Computed values

Calculations on an O vacancy near the interface of amorphous Y2O3 on amorphous SiO2 (0.7 Å into the amorphous Y2O3 from interface 1, at a site bonded to 1 Si + 3 Y) with HSE (remark: one site in one model; a nearby site is lower; a lower state of another sort isn't counted; this method missed its lab check) yield a Fermi level above the amorphous Y2O3 VBM at which charge states +1 and 0 have equal formation energy of 2.36 eV, an EC − Et (+1/0, a-Y2O3) of 2.79 eV, a Fermi level above the amorphous SiO2 VBM at which charge states +1 and 0 have equal formation energy of 3.80 eV and an EC − Et (+1/0, a-SiO2) of 3.67 eV.